Calculated properties

1. B3NTi3 (Cmcm, no. 63): r2SCAN ΔHf -1.29 eV atom⁻¹
2. C13H14Cl2CoN2 (P2_1/m, no. 11): r2SCAN+rVV10 ΔHf -0.16 eV atom⁻¹